{"formula": "V_O with H and F added, near the amorphous HfO2/amorphous InGa3Zn2O8 interface", "case": "0.2 Å deep in a-HfO2, measured from interface 1", "xc": "r2SCAN", "remark": "one site in one model; includes a wider rearrangement of the stack; a lower structure may be missing; not checked against measurements", "binding energy (positive if bound) relative to a free H atom and a free F atom (charge +2 before and after) [eV]": 7.69, "binding energy (positive if bound) relative to a free H atom and a free F atom (Fermi level at the VBM of amorphous InGa3Zn2O8) [eV]": 7.69, "binding energy (positive if bound) relative to a free H atom and a free F atom (Fermi level at mid-gap of amorphous InGa3Zn2O8) [eV]": 7.69, "binding energy (positive if bound) relative to a free H atom and a free F atom (Fermi level at the CBM of amorphous InGa3Zn2O8) [eV]": 7.69}
{"formula": "V_O with H and F added, near the amorphous Al2O3/amorphous InGaZnO4 interface", "case": "0.4 Å deep in a-Al2O3, measured from interface 2", "xc": "HSE06", "remark": "one site in one model; includes a wider rearrangement of the stack; not checked against measurements", "binding energy (positive if bound) relative to a free H atom and a free F atom (charge +1 before and after) [eV]": 8.49, "binding energy (positive if bound) relative to a free H atom and a free F atom (charge 0 before and after) [eV]": 8.61}